First-principles data

Task: estimate the transition-state theory on r2SCAN+rVV10 result for one CO molecule in Si22C22O33H66 supercell representing low-k OSG (SiCOH) with one terminal methyl per Si (remark: not checked against measurements; the glass is a bond-switching model; may be too low, as a cell with no path isn't counted; uncertain by an order of magnitude or more; a real film may be far more permeable; in some cells a lower path may be missing, or the top is approximate, as no saddle converged, or what the saddle joins is unconfirmed).
Answer: log10 of the permeability in mol/(m s Pa) (dilute gas, 25 °C, median over 4 cells) -18.0, log10 of the permeability in mol/(m s Pa) (dilute gas, 200 °C, median over 4 cells) -16.8 and log10 of the permeability in mol/(m s Pa) (dilute gas, 400 °C, median over 4 cells) -16.1